DFT results

triclinic Cd2CuC10N4O8H14Cl4 (space group P-1, No. 2) by HSE -> unit-cell parameter a 6.745 Å, b-axis lattice constant 8.268 Å, cell parameter along the c axis 10.57 Å, crystallographic density Dx 2.208 g/cc, mean nearest-neighbour distance 1.314 Å